Computed values

HSE06@PBE gives a 2D form of MoSe2 (in-plane strain: +2.25%, biaxial) an electron affinity of 3.89 eV.